First-principles data

[harmonic transition-state theory on rev-vdW-DF2] reaction MoHCp(CO)3* + O* → MoH(cyclo[CCHCHCHCH])(CO)3* + OH* on Mo(110) (remark: this method missed its lab check on barriers; an adsorbate's ring lies on the surface, and has nearly left its metal; a much lower path may exist): log10 of the reverse reaction rate per site in s⁻¹ at unit coverages and 300 °C = -3.9
[harmonic transition-state theory on r2SCAN+rVV10//rev-vdW-DF2] SiH₃Cl* → SiH₂Cl* + H* on Ni/Si-terminated NiSi(111) with 8.6 preadsorbed CO per nm², in-plane cell area 1.16 nm² (remark: the same calculation in rev-vdW-DF2 missed its lab check on clean surfaces' barriers; the surface itself rearranges; the layer rearranges into a higher form than its reference, and a lower one may exist): log10 of the reverse reaction rate per site in s⁻¹ at unit coverages and 300 °C = 2.7
[harmonic transition-state theory on optB88-vdW//rev-vdW-DF2] reaction Ti(NH2)CpCl3* → TiCpCl3* + NH2* on N/Ti-terminated TiN(100) (remark: the same calculation in rev-vdW-DF2 missed its lab check on barriers; an adsorbed state has a lower form, perhaps behind a barrier): log10 of the reverse reaction rate per site in s⁻¹ at unit coverages and 300 °C = 9.5
[harmonic transition-state theory on optB88-vdW//rev-vdW-DF2] the reaction CH3CH2I* → CH2CH2I* + H* on Ru(0001) precovered with 2.9 tmm per nm², 1.02 nm² cell, tmm: trimethylenemethane (remark: the same calculation in rev-vdW-DF2 missed its lab check on clean surfaces' barriers; an adsorbed state may be short-lived; further bonds break past the saddle): log10 of the reverse reaction rate per site in s⁻¹ at unit coverages and 300 °C = 10.3
[harmonic transition-state theory on RPBE//rev-vdW-DF2] cleavage of SiH₃Cl* into SiH₂Cl* + H* on a tetragonal MoSi₂(112) slab terminated by Si and pre-covered by 4.0 N(CH₃)₂ per nm², in-plane cell area 1.24 nm²: log10 of the reverse reaction rate per site in s⁻¹ at unit coverages and 300 °C = 1.9, log₁₀ of the reaction probability per gas-surface collision at 300 °C, without blocking by the layer = -17.5
[harmonic transition-state theory on RPBE//rev-vdW-DF2] surface reaction CH₃CH₂OH_ads → CH₃CH₂O_ads + H_ads on Rh(111) with 3.0 × 10¹⁴ cm⁻² of preadsorbed CH₂CHCH₂, in-plane cell area 1.01 nm²: log10 of the reverse reaction rate per site in s⁻¹ at unit coverages and 300 °C = 7.9
[harmonic transition-state theory on RPBE//rev-vdW-DF2] the reaction SiH3Cl* → SiH2Cl* + H* on Si-terminated CoSi2(111) precovered with 5.4 Co per nm², 1.12 nm² cell (remark: DFT didn't follow the whole path): log10 of the reverse reaction rate per site in s⁻¹ at unit coverages and 300 °C = 10.0, log10 γ at 300 °C, γ = reaction probability per gas-surface collision = 0.0
[harmonic transition-state theory on RPBE//rev-vdW-DF2] elementary step Si₂H₆* → SiH₃SiH₂* + H* on the Ir(111) surface precovered by 2.5 Me-amd nm⁻², 1.61 nm² cell, Me-amd: N,N'-dimethylacetamidinate (remark: a bond is so stretched that an adsorbate may be little more than its pieces; the saddle is mainly another motion than the bond's breaking; further bonds break past the saddle): log10 of the reverse reaction rate per site in s⁻¹ at unit coverages and 300 °C = -6.6
[harmonic transition-state theory on rev-vdW-DF2] bond scission in MoO₂* yielding MoO* + O* on Si-terminated Mo₃Si(110) after adsorption of an additional 14.8 Si atoms nm⁻², in-plane cell area 1.35 nm² (remark: this method missed its lab check on clean surfaces' barriers; the surface itself rearranges; an adsorbed state may be short-lived; the layer has a lower arrangement that the search missed; the saddle has no imaginary mode on a rigid slab; a lower path, on which other bonds change too, may exist; the barrier may be too low, as DFT didn't follow the whole path): log10 of the reverse reaction rate per site in s⁻¹ at unit coverages and 300 °C = 0.3
[harmonic transition-state theory on r2SCAN+rVV10//rev-vdW-DF2] SiH₂Cl₂* → SiHCl₂* + H* on the Si-terminated NbSi₂(101̄2) surface with 7.8 CH₃O/nm² preadsorbed, in-plane cell area 1.53 nm² (remark: the same calculation in rev-vdW-DF2 missed its lab check on clean surfaces' barriers; the surface itself rearranges; the saddle has no imaginary mode on a rigid slab; the layer rearranges into a higher form than its reference, and a lower one may exist): log10 of the reverse reaction rate per site in s⁻¹ at unit coverages and 300 °C = 5.7
[harmonic transition-state theory on RPBE//rev-vdW-DF2] the reaction AlH2(Cp)* → AlH2* + (Cp)* on Al/Ru-terminated RuAl(110) (remark: only an estimate, as no saddle converged; further bonds break past the saddle): log10 of the reverse reaction rate per site in s⁻¹ at unit coverages and 300 °C = 7.7, log10 γ at 300 °C, γ = reaction probability per gas-surface collision = 0.0
[harmonic transition-state theory on rev-vdW-DF2] the reaction Si2H6* → SiH3SiH2* + H* on Si-terminated Mo5Si3(110) (remark: this method missed its lab check on barriers; it probably has a faster way to split; no saddle, as the path falls straight to the products; a reactant or product has no intact minimum): log10 of the reverse reaction rate per site in s⁻¹ at unit coverages and 300 °C = 7.3